Simulation summary

We ran PBE on Pb2HfZrO6 (space group I4/m) (on the lattice of Pb2HfTiO6) and found that its calculated band gap is 1.96 eV.
As measured, SZn (P63mc) has a band gap of 3.85 eV (4H). We ran LDA on 4H-SZn (initially P63mc) and found that its calculated band gap is 1.99 eV.
When GeN$_8$PbSi$_4$ (space group R3m) is calculated with HSE06@PBE, the calculated band gap is 2.22 eV.
When Cd$_3$SSe$_3$Zn (space group Pm) (+2.4% biaxial (001) strain at constant perpendicular cell length) is calculated with GLLB-SC, the calculated band gap is 1.33 eV.
Experiment gives Ta2O5 (phase not stated) a band gap of 3.9 eV. We ran HSE06@PBE on Ta$_2$O$_5$ (tantalum oxide) (space group Pmmn) and found that its calculated band gap is 4.00 eV.
We ran PBEsol on GaAl$_2$As$_3$ (gallium aluminum arsenide) (space group Cmcm) (under 6 GPa pressure) and found that its calculated band gap is 0.00 eV.
As measured, unstrained YPb3 (L1_2, Pm-3m) has a band gap of 0 eV (a metal, no gap). When YPb3 (space group Pm-3m) (on the lattice of CaPb3) is calculated with SCAN, the calculated band gap is 0.00 eV.
When an ultrathin sheet of PbS (lead sulfide) is calculated with HSE06, the calculated band gap is 2.20 eV.
We ran HSE03 on Sr$_2$HfZrO$_6$ (strontium hafnium zirconium oxide) (space group Fm$\bar{3}$m) (under 5 GPa pressure) and found that its calculated band gap is 4.88 eV.
We ran SCAN on Co$_2$NiGe$_6$ (cobalt nickel germanide) (space group P$\bar{3}$m1) (under 12 GPa pressure) and found that its calculated band gap is 0.00 eV.
As measured, unstrained CoGa3 (tetragonal, P42/mnm) has a band gap of 0 eV (a metal, no gap). We ran r²SCAN on the Co-Ga compound CoGa$_3$ (space group P4$_2$/mnm) (uniaxially strained by -1% along [001]) and found that its calculated band gap is 0.00 eV.
We ran PBEsol on ordered Sn$_{0.125}$Si$_{0.375}$Ge$_{0.5}$ (space group Cm) and found that its calculated band gap is 0.00 eV.
We ran LDA on NaYZr$_2$O$_6$ (sodium yttrium zirconium oxide) (space group Amm2) (under 3 GPa pressure) and found that its calculated band gap is 3.22 eV.
In the lab, GeTe (amorphous) shows an optical gap of 0.7 eV (amorphous). We ran HSE03 on GeTe (space group P6$_3$mc) and found that its calculated band gap is 0.67 eV.
We ran PBEsol on ScGa$_3$C (scandium gallium carbide) (space group Pm$\bar{3}$m) and found that its calculated band gap is 0.00 eV.
When BrIMg (space group P3m1) is calculated with GW (G₀W₀@PBE), the calculated band gap is 4.86 eV.